Computed values

Calculations on InAg<sub>2</sub>AuLa<sub>4</sub> (No. 166) with PBEsol yield a calculated band gap of 0.00 eV.